At the rev-vdW-DF2 level, solid Fe(C11H18NS)(C5H5) (molecular crystal, space group P21/c, 4 formula units per primitive cell, an ordered model of a disordered crystal) (remark: this method missed its lab check on differences between like compounds; this functional's sublimation energies depend on the pseudopotentials) shows a static energy of sublimation ΔE_sub, phonons and molecular vibrations excluded of 120.0 kJ mol⁻¹, a Δ_subH at 298 K (approximated by static Δ_subE − 2RT) of 115.0 kJ mol⁻¹, an energy required to separate the crystal into isolated molecules frozen at their crystal geometry of 124.3 kJ mol⁻¹ and an intramolecular energy change on going from the crystal conformation to the relaxed gas-phase conformation of -4.3 kJ mol⁻¹.
According to PBE0-D4//rev-vdW-DF2, the sublimation 1/2 Ti2(hmds)2(C3H9NSi)2(NMe2)2(s) → TiC11H33N3Si3(g) (C3H9NSi has SMILES C[Si](C)(C)[N-2]) (crystal of discrete molecules packed in C2/c, 2 f.u. in the primitive cell) (remark: the same calculation in rev-vdW-DF2 missed its lab check on differences between like compounds) has a static energy of sublimation ΔE_sub, phonons and molecular vibrations excluded of 242.0 kJ mol⁻¹ and a Δ_subH at 298 K (approximated by static Δ_subE − 2RT) of 237.0 kJ mol⁻¹.
According to r2SCAN+rVV10//rev-vdW-DF2, the sublimation of solid CdI2 to gaseous CdI2 (layered solid with P3m1 symmetry and 10 formula units per primitive unit cell) (remark: the same calculation in rev-vdW-DF2 missed its lab check on differences between like compounds) has a static energy of sublimation ΔE_sub, phonons and molecular vibrations excluded of 154.2 kJ mol⁻¹ and a Δ_subH at 298 K (approximated by static Δ_subE − 2RT) of 149.3 kJ mol⁻¹.
According to r2SCAN-D4//rev-vdW-DF2, solid Mn(tmeda)(C4H14NSi2)2 (C4H14NSi2 has SMILES C[SiH](C)[N-][SiH](C)C) (crystal of discrete molecules packed in P21/c, 4 f.u. in the primitive cell) (remark: the same calculation in rev-vdW-DF2 missed its lab check on differences between like compounds) has a static energy of sublimation ΔE_sub, phonons and molecular vibrations excluded of 130.2 kJ mol⁻¹, a Δ_subH at 298 K (approximated by static Δ_subE − 2RT) of 125.3 kJ mol⁻¹ and a DFT-D4 dispersion term in the electronic sublimation energy of 85.7 kJ mol⁻¹.
According to rev-vdW-DF2, the sublimation 1/2 Mg2(C9H21Si2)4(s) → MgC18H42Si4(g) (C9H21Si2 has SMILES C[Si](C)(C)C=C[CH-][Si](C)(C)C) (molecular crystal, space group P21, 2 formula units per primitive cell) (remark: this method missed its lab check on differences between like compounds; this functional's sublimation energies depend on the pseudopotentials) has a static energy of sublimation ΔE_sub, phonons and molecular vibrations excluded of 164.1 kJ mol⁻¹ and a Δ_subH at 298 K (approximated by static Δ_subE − 2RT) of 159.1 kJ mol⁻¹.
At the PBE0-D4//rev-vdW-DF2 level, the sublimation 1/2 In2(C12H27O4Si)2(Me)4(s) → InC14H33O4Si(g) (C12H27O4Si has SMILES CC(C)(C)O[Si]([O-])(OC(C)(C)C)OC(C)(C)C) (molecular crystal, space group Pnn2, 2 formula units per primitive cell, hypothetical packing copied from the Al analogue) (remark: the same calculation in rev-vdW-DF2 missed its lab check on differences between like compounds; the real compound may be bridged, and far less volatile) shows a static energy of sublimation ΔE_sub, phonons and molecular vibrations excluded of 155.6 kJ mol⁻¹ and a Δ_subH at 298 K (approximated by static Δ_subE − 2RT) of 150.6 kJ mol⁻¹.
At the PBE0-D4//rev-vdW-DF2 level, solid Cd(C6H16N2)(hfac)2 (C6H16N2 has SMILES CCN(CC)CCN) (molecular crystal, space group Pbca, 8 formula units per primitive cell, an ordered model of a disordered crystal) (remark: the same calculation in rev-vdW-DF2 missed its lab check on differences between like compounds) shows a static energy of sublimation ΔE_sub, phonons and molecular vibrations excluded of 136.4 kJ mol⁻¹, a Δ_subH at 298 K (approximated by static Δ_subE − 2RT) of 131.4 kJ mol⁻¹ and a DFT-D4 dispersion term in the electronic sublimation energy of 123.6 kJ mol⁻¹.
At the r2SCAN-D4//rev-vdW-DF2 level, the sublimation Li2(C10H18N3)2(s) → Li2(C10H18N3)2(g) (C10H18N3 has SMILES CN(C)Cc1ccc(CN(C)C)[n-]1) (crystal of discrete molecules packed in P21/c, 4 f.u. in the primitive cell) (remark: the same calculation in rev-vdW-DF2 missed its lab check on differences between like compounds) shows a static energy of sublimation ΔE_sub, phonons and molecular vibrations excluded of 122.7 kJ mol⁻¹, a Δ_subH at 298 K (approximated by static Δ_subE − 2RT) of 117.7 kJ mol⁻¹ and a DFT-D4 dispersion term in the electronic sublimation energy of 80.1 kJ mol⁻¹.